Relaxed structures from a DFT study of these cases:
- MoO2Cl2 adsorbed on a full inhibitor layer of ethanol (bound by EtOH + OH* → C2H5O* + H2O; 3.4 per nm²) on amorphous MoO3 with 4.1 OH per nm² (a model of molybdenum's native oxide)
- the reaction [C2H5O]* + MoO2Cl2 → Cl* + [C2H5O]MoO2Cl at a full inhibitor layer of ethanol (bound by EtOH + OH* → C2H5O* + H2O; 3.4 per nm²) on amorphous MoO3 with 4.1 OH per nm² (a model of molybdenum's native oxide)
- the reaction O-H* + MoO2Cl2 → O-MoO2Cl* + HCl at a full inhibitor layer of ethanol (bound by EtOH + OH* → C2H5O* + H2O; 3.4 per nm²) on amorphous MoO3 with 4.1 OH per nm² (a model of molybdenum's native oxide)
- MoO2Cl2 adsorbed on a full inhibitor layer of ethanol (bound by EtOH + OH* → C2H5O* + H2O; 3.4 per nm²), less one molecule per cell, on amorphous MoO3 with 4.1 OH per nm² (a model of molybdenum's native oxide)
- the reaction [C2H5O]* + MoO2Cl2 → Cl* + [C2H5O]MoO2Cl at a full inhibitor layer of ethanol (bound by EtOH + OH* → C2H5O* + H2O; 3.4 per nm²), less one molecule per cell, on amorphous MoO3 with 4.1 OH per nm² (a model of molybdenum's native oxide)
- the reaction O-H* + MoO2Cl2 → O-MoO2Cl* + HCl at a full inhibitor layer of ethanol (bound by EtOH + OH* → C2H5O* + H2O; 3.4 per nm²), less one molecule per cell, on amorphous MoO3 with 4.1 OH per nm² (a model of molybdenum's native oxide)

They can include metastable forms and reference structures, such as a clean host or a free molecule. Learned potentials proposed many of the starting structures, and made any amorphous part.

A slab (C8Cl2H22Mo25O77), relaxed in r2SCAN+rVV10 with the first 43 atoms held:
134
Lattice="13 0 0 -6.5 11.2583 0 0 0 27.5" pbc="T T F"
O -2.151 4.494 6
O -0.95 9.185 7.229
O 8.567 1.091 7.396
Mo -2.117 4.834 7.626
O -1.539 6.527 7.747
O 6.435 5.624 7.984
O 9.152 5.327 8.115
O -0.499 4.087 8.322
O 10.257 3.019 8.43
O 5.813 8.746 8.506
O 2.169 2.164 8.592
O 3.189 4.625 8.637
Mo -1.074 8.255 8.609
O 0.763 7.199 8.722
Mo 8.963 1.84 8.828
O 2.924 8.847 8.979
O 7.749 3.328 9.081
Mo 7.602 5.463 9.164
O -2.623 8.65 9.317
O 4.824 2.537 9.488
Mo 2.947 3.269 9.6
O 0.022 9.267 9.84
O 9.829 0.616 9.915
O -0.38 1.605 9.937
O 7.693 7.056 9.885
Mo 1.635 8.255 9.87
Mo -0.291 3.282 9.985
O -5.095 9.765 10.029
O 7.378 1.193 10.089
Mo 6.277 8.704 10.109
O -2.503 11.09 10.23
Mo 6.331 2.698 10.397
O 1.331 3.843 10.587
O 6.424 4.612 10.554
O -1.199 6.78 10.633
O 5.244 7.024 10.683
O 5.21 9.742 10.907
Mo -3.538 9.984 10.949
O 9.081 5.018 10.977
O -1.529 3.874 11.064
O 2.178 7.141 11.236
O 3.85 4.557 11.278
O 2.118 9.838 11.312
O 2.977 2.075 11.504
Mo 9.035 0.248 11.632
O 9.099 2.431 11.664
Mo 4.907 5.765 11.885
O -2.73 8.563 11.98
O 6.002 2.493 12.066
Mo 9.694 4.022 12.252
Mo -1.541 7.184 12.265
O 7.105 8.217 12.341
O -4.09 10.915 12.33
O 10.318 0.179 12.7
O 0.093 7.713 12.827
O 7.554 0.549 12.868
O -2.092 5.629 12.882
O 6.168 5.159 13.097
O 3.925 6.644 13.076
Mo 2.728 1.715 13.195
O 0.813 2.002 13.203
Mo 1.94 7.098 13.236
O 11.141 2.997 13.422
O 4.601 0.853 13.504
O 8.632 4.334 13.604
Mo 6.276 1.255 13.947
O 3.273 3.124 13.928
O 1.511 5.653 13.995
Mo 7.18 8.355 14.066
Mo -0.603 2.208 14.375
O -2.139 7.666 14.423
O 2.255 8.275 14.399
O -4.479 9.321 14.494
O 6.566 2.928 14.621
O 5.691 9.121 14.7
O 7.464 6.689 14.815
Mo 6.865 4.854 14.854
O 12.143 0.515 15.003
O 2.351 0.725 15
O 6.473 0.32 15.36
O -0.038 3.224 15.588
O 5.47 5.113 15.734
O 3.409 10.427 15.7
H -1.399 10.787 15.685
O -2.185 10.199 15.773
O 10.26 2.427 15.876
Mo -1.819 8.216 16.024
O -0.163 8.574 16.113
O 8.109 4.478 16.243
Mo 5.002 10.352 16.17
Mo -4.1 10.784 16.34
O -5.789 10.355 16.646
H 5.262 2.064 17.022
Mo 9.115 3.076 16.975
O -3.539 8.807 17.018
O -1.799 6.699 17.081
H 0.223 6.322 17.202
O 4.979 8.722 17.219
H 1.116 9.215 17.205
O 7.909 1.779 17.412
H -0.854 4.921 17.389
O 11.409 0.213 17.623
O 2.825 0.424 17.703
C -0.702 5.966 17.669
H 8.832 6.949 17.662
H 7.616 8.236 17.682
O 3.085 6.563 17.943
C -4.342 7.999 17.903
H 0.187 1.16 18.01
C 5.631 2.348 18.008
H 5.825 3.421 18.013
Cl 1.733 9.532 18.312
H 6.676 0.482 18.356
C 6.861 1.556 18.375
O 9.913 3.647 18.355
Mo 4.431 7.444 18.441
C 12.295 0.833 18.551
H 4.838 2.138 18.728
Cl 6.142 5.996 18.837
H 11.766 1.71 18.934
C -0.675 6.146 19.163
H 6.679 10.26 19.249
C -3.99 8.31 19.338
H 7.246 1.829 19.362
H -0.512 7.193 19.426
H -2.954 8.036 19.544
H -4.115 9.374 19.543
H 0.155 5.568 19.574
H -1.603 5.792 19.615
C 6.149 11.12 19.657
O 4.078 8.155 19.927
H 8.364 7.745 20.013
H 5.254 10.773 20.173
H 0.302 0.361 20.375

A slab (C8H22Mo24O75), relaxed in r2SCAN+rVV10 with the first 43 atoms held:
129
Lattice="13 0 0 -6.5 11.2583 0 0 0 27.5" pbc="T T F"
O -2.151 4.494 6
O -0.95 9.185 7.229
O 8.567 1.091 7.396
Mo -2.117 4.834 7.626
O -1.539 6.527 7.747
O 6.435 5.624 7.984
O 9.152 5.327 8.115
O -0.499 4.087 8.322
O 10.257 3.019 8.43
O 5.813 8.746 8.506
O 2.169 2.164 8.592
O 3.189 4.625 8.637
Mo -1.074 8.255 8.609
O 0.763 7.199 8.722
Mo 8.963 1.84 8.828
O 2.924 8.847 8.979
O 7.749 3.328 9.081
Mo 7.602 5.463 9.164
O -2.623 8.65 9.317
O 4.824 2.537 9.488
Mo 2.947 3.269 9.6
O 0.022 9.267 9.84
O 9.829 0.616 9.915
O -0.38 1.605 9.937
O 7.693 7.056 9.885
Mo 1.635 8.255 9.87
Mo -0.291 3.282 9.985
O -5.095 9.765 10.029
O 7.378 1.193 10.089
Mo 6.277 8.704 10.109
O -2.503 11.09 10.23
Mo 6.331 2.698 10.397
O 1.331 3.843 10.587
O 6.424 4.612 10.554
O -1.199 6.78 10.633
O 5.244 7.024 10.683
O 5.21 9.742 10.907
Mo -3.538 9.984 10.949
O 9.081 5.018 10.977
O -1.529 3.874 11.064
O 2.178 7.141 11.236
O 3.85 4.557 11.278
O 2.118 9.838 11.312
O 3.038 2.064 11.47
Mo 9.022 0.251 11.625
O 9.07 2.456 11.697
Mo 4.896 5.77 11.884
O -2.726 8.578 11.968
O 5.967 2.444 12.054
Mo 9.669 4.039 12.285
Mo -1.508 7.234 12.26
O 7.133 8.228 12.328
O -4.079 10.908 12.348
O 10.323 0.199 12.667
O 0.173 7.745 12.73
O 7.542 0.52 12.855
O -2.131 5.743 12.941
Mo 2.743 1.693 13.146
O 0.858 2.022 13.071
O 6.122 5.135 13.075
O 3.911 6.674 13.081
Mo 1.944 7.08 13.216
O 11.06 3.071 13.513
O 4.574 0.736 13.611
O 8.586 4.397 13.611
O 3.329 3.072 13.912
O 1.469 5.602 13.863
Mo 6.289 1.206 13.981
Mo 7.11 8.357 14.058
Mo -0.551 2.255 14.283
O -1.776 8.036 14.387
O 2.185 8.215 14.475
O 6.552 2.901 14.595
O -4.506 9.223 14.609
O 5.66 9.226 14.591
O 7.25 6.689 14.823
Mo 6.789 4.815 14.869
H -2.213 10.737 14.889
O 2.187 0.748 14.968
O 11.969 0.731 14.99
H 2.806 9.555 15.087
O 6.59 0.315 15.371
O 3.306 10.353 15.419
O -0.01 3.239 15.546
O 5.357 4.971 15.716
H -1.192 5.667 15.721
O -2.423 10.364 15.771
Mo -2.128 8.346 16.057
H -2.575 4.69 16.221
O 7.99 4.519 16.28
Mo 4.923 10.235 16.262
Mo -4.332 10.897 16.368
C -1.936 5.528 16.511
O -2.822 6.686 16.553
O 6.942 10.452 16.568
H 4.728 2.305 16.827
O -0.653 8.374 16.856
O 4.797 8.783 17.086
O -3.721 9.078 17.207
H -0.41 1.711 17.412
O 11.206 0.21 17.587
O 2.467 0.627 17.699
H 8.199 7.398 17.722
H -0.602 4.461 17.769
C 5.027 2.297 17.881
O 6.447 2.524 17.899
C -1.28 5.312 17.851
Mo 7.669 3.884 18.042
C 11.845 1.362 18.133
H -0.691 6.183 18.142
H 11.067 2.123 18.232
C -4.501 8.34 18.185
H 4.88 1.289 18.271
H 4.403 4.329 18.253
H 7.602 8.927 18.387
H 3.204 3.082 18.629
H -2.022 5.097 18.621
C 4.266 3.331 18.67
O 9.112 3.283 18.7
O 7.12 5.165 19.002
H -2.789 7.541 19.216
H 0.25 0.275 19.35
C -3.691 8.114 19.435
C -0.53 1.028 19.467
H 4.582 3.337 19.714
H -0.074 1.929 19.88
H -3.404 9.063 19.891
H 11.718 0.666 20.168
H -4.288 7.546 20.15

A slab (C6ClH17Mo24O74), relaxed in r2SCAN+rVV10 with the first 43 atoms held:
122
Lattice="13 0 0 -6.5 11.2583 0 0 0 27.5" pbc="T T F"
O -2.151 4.494 6
O -0.95 9.185 7.229
O 8.567 1.091 7.396
Mo -2.117 4.834 7.626
O -1.539 6.527 7.747
O 6.435 5.624 7.984
O 9.152 5.327 8.115
O -0.499 4.087 8.322
O 10.257 3.019 8.43
O 5.813 8.746 8.506
O 2.169 2.164 8.592
O 3.189 4.625 8.637
Mo -1.074 8.255 8.609
O 0.763 7.199 8.722
Mo 8.963 1.84 8.828
O 2.924 8.847 8.979
O 7.749 3.328 9.081
Mo 7.602 5.463 9.164
O -2.623 8.65 9.317
O 4.824 2.537 9.488
Mo 2.947 3.269 9.6
O 0.022 9.267 9.84
O 9.829 0.616 9.915
O -0.38 1.605 9.937
O 7.693 7.056 9.885
Mo 1.635 8.255 9.87
Mo -0.291 3.282 9.985
O -5.095 9.765 10.029
O 7.378 1.193 10.089
Mo 6.277 8.704 10.109
O -2.503 11.09 10.23
Mo 6.331 2.698 10.397
O 1.331 3.843 10.587
O 6.424 4.612 10.554
O -1.199 6.78 10.633
O 5.244 7.024 10.683
O 5.21 9.742 10.907
Mo -3.538 9.984 10.949
O 9.081 5.018 10.977
O -1.529 3.874 11.064
O 2.178 7.141 11.236
O 3.85 4.557 11.278
O 2.118 9.838 11.312
O 3.039 2.059 11.458
Mo 9.022 0.253 11.624
O 9.068 2.455 11.692
Mo 4.892 5.773 11.882
O -2.731 8.574 11.969
O 5.972 2.457 12.058
Mo 9.669 4.036 12.286
Mo -1.508 7.233 12.26
O 7.106 8.225 12.344
O -4.078 10.909 12.346
O 10.315 0.199 12.676
O 0.172 7.759 12.726
O 7.539 0.529 12.849
O -2.12 5.735 12.939
Mo 2.749 1.701 13.139
O 0.864 2.026 13.064
O 6.132 5.138 13.07
O 3.913 6.673 13.08
Mo 1.947 7.118 13.218
O 11.057 3.05 13.509
O 4.582 0.74 13.591
O 8.596 4.385 13.622
O 3.338 3.088 13.885
O 1.477 5.662 13.919
Mo 6.289 1.214 13.975
Mo 7.118 8.348 14.075
Mo -0.545 2.243 14.277
O -1.782 8.005 14.382
O 2.215 8.29 14.435
O 6.546 2.911 14.614
O -4.505 9.235 14.595
O 5.672 9.196 14.653
O 7.302 6.672 14.827
H -2.196 10.718 14.837
Mo 6.761 4.822 14.86
O 12.002 0.713 14.99
O 2.216 0.758 14.957
H 2.846 9.591 15.149
O 6.591 0.305 15.351
O -0.012 3.235 15.536
O 3.351 10.364 15.523
O 5.317 5.036 15.657
H -1.197 5.593 15.675
O -2.391 10.352 15.723
Mo -2.064 8.345 16.058
O 7.917 4.519 16.349
Mo 4.991 10.249 16.324
H -2.506 4.67 16.411
Mo -4.27 10.906 16.358
C -1.834 5.52 16.562
O -2.703 6.686 16.619
O -5.999 10.46 16.585
O -0.556 8.423 16.788
O 4.874 8.817 17.184
O -3.66 9.073 17.193
H -0.236 1.691 17.437
O 11.309 0.259 17.626
O 2.553 0.626 17.683
H -0.362 4.52 17.718
C -1.015 5.388 17.821
H 8.342 7.371 17.777
Cl 8.368 1.563 17.896
Mo 7.886 3.757 18.048
H -0.38 6.262 17.967
C 12.007 1.379 18.162
C -4.41 8.346 18.201
H 11.272 2.184 18.256
H 7.665 8.899 18.369
O 6.367 3.972 18.732
H -1.659 5.256 18.69
O 9.002 4.544 19.039
H -2.676 7.66 19.275
H 0.353 0.228 19.38
C -0.381 1.026 19.497
C -3.599 8.211 19.464
H 0.133 1.901 19.897
H -3.352 9.19 19.876
H 11.853 0.712 20.206
H -4.175 7.653 20.204

A molecule (C2ClH5MoO3), relaxed in r2SCAN+rVV10:
12
C2ClH5MoO3
C -1.646 0.671 0.484
C -0.477 0.858 -0.453
O 0.729 0.395 0.172
H -1.478 1.204 1.419
H -1.798 -0.386 0.703
H -2.554 1.059 0.02
H -0.625 0.316 -1.392
H -0.31 1.913 -0.682
Mo 1.703 -1.169 0.028
O 0.804 -2.279 -0.867
O 1.963 -1.812 1.566
Cl 3.688 -0.77 -0.996
